Simulation summary

crystal & case & functional & remark & result \\
\hline
aqueous-phase reaction of two molecules of HF with the low-k SiCOH model cluster Si(CH₃)₃–OSiH₃ that breaks the Si–O bond & 3 further explicit waters, etchant at 1 mol/L, its parts already together, direct path with no adduct & PBE0-D3(BJ)/SMD//B3LYP-D4 & this method missed its lab check; the change with temperature is unreliable & log10 of the pseudo-first-order Eyring rate constant per bond in s⁻¹ at 80 °C and 1 mol/L preassociated etchant -2.6 \\
Si–O bond cleavage in Si(OSiH₃)(OH)F-OSiH₃ (a cluster model of SiO₂) by OH⁻ in aqueous solution & 3 further explicit waters, etchant at 1 mol/L, associative path & DLPNO-CCSD(T)/CBS//B3LYP-D4 plus ωB97M-V/SMD solvation & this method missed its lab check; the change with temperature is unreliable & log10 of the Eyring rate constant per bond (s⁻¹) at 80 °C and 1 M etchant 2.4 \\
the aqueous cleavage of the Ga-P bond of Ga(OH)2(H2O)-PH2 (a cluster model of GaP) by acid hydrolysis with H3O⁺ & 3 further explicit waters, etchant at 1 mol/L, hydrolysis & PBE0-D3(BJ)/SMD//B3LYP-D4 & this method missed its lab check; the change with temperature is unreliable; the metal has fewer neighbors than in many solids, so may react far more easily than its film; the metal may hold too few waters; ωB97M-V's barriers on metals are below measured ones & log10 of the Eyring rate constant per bond (s⁻¹) at 80 °C and 1 M etchant 4.8; log10 of the Eyring rate constant per bond (s⁻¹) at 160 °C and 1 M etchant 5.3 \\
aqueous oxidation of the Si-Si bond of Si(SiH3)(PH2)(OH)-SiH3 (a cluster model of silicon with phosphorus) by peracetic acid & 3 further explicit waters, etchant at 1 mol/L, multistep oxidation & r2SCAN-D4/SMD//B3LYP-D4 & this method missed its lab check; the change with temperature is unreliable & log10 of the Eyring rate constant per bond (s⁻¹) at 80 °C and 1 M etchant 1.3 \\
aqueous cleavage of the Si-Si bond of SiH3-SiH3 (a cluster model of silicon) by HF with acetic acid & 3 further explicit waters, etchant at 1 mol/L, its parts already together, direct path with no adduct & r2SCAN-D4/SMD//B3LYP-D4 & this method missed its lab check; the change with temperature is unreliable & log10 of the pseudo-first-order Eyring rate constant per bond in s⁻¹ at 80 °C and 1 mol/L preassociated etchant -3.8 \\
the aqueous cleavage of the Si-O bond of Si(OSiH3)(OH)2-OSiH3 (a cluster model of SiO2) by water (helped by HF) & 3 further explicit waters, etchant at 1 mol/L, associative path & ωB97M-V/C-PCM//B3LYP-D4 & this method missed its lab check; the change with temperature is unreliable & log10 of the Eyring rate constant per bond (s⁻¹) at 80 °C and 1 M etchant -3.6 \\
Ga–As bond oxidation in Ga(OH)₂(H₂O)-AsH₂ (GaAs model cluster) by aqueous HO₂⁻ & 3 further explicit waters, etchant at 1 mol/L, multistep oxidation & r2SCAN-D4/SMD//B3LYP-D4 & this method missed its lab check; the change with temperature is unreliable; leaves out a competing branch in which the oxidant splits; B3LYP-D4 and ωB97M-V disagree, so the saddle may be misplaced; the metal has fewer neighbors than in many solids, so may react far more easily than its film; the metal may hold too few waters; ωB97M-V's barriers on metals are below measured ones & log10 of the Eyring rate constant per bond (s⁻¹) at 80 °C and 1 M etchant 5.5 \\
aqueous cleavage of the Ti-N bond of Ti(OOH)(OH)2-NHTi(OH)3 (a cluster model of titanium nitride in peroxide) by OH⁻ & 3 further explicit waters, etchant at 1 mol/L, hydrolysis & r2SCAN-D4/SMD//B3LYP-D4 & this method missed its lab check; the change with temperature is unreliable; the metal has fewer neighbors than in many solids, so may react far more easily than its film; the metal may hold too few waters; ωB97M-V's barriers on metals are below measured ones; forms with a further bridge, which can be much lower, were left out & log10 of the Eyring rate constant per bond (s⁻¹) at 80 °C and 1 M etchant 12.4 \\